We ran r2SCAN-D4//ωB97X-D3(BJ) on e + MoO₂Br → O + MoOBr+ + 2e (dissociative ionization, gas phase) (remark: not checked against measurements) and found that its thermochemical threshold Eth(0 K) is 14.70 eV.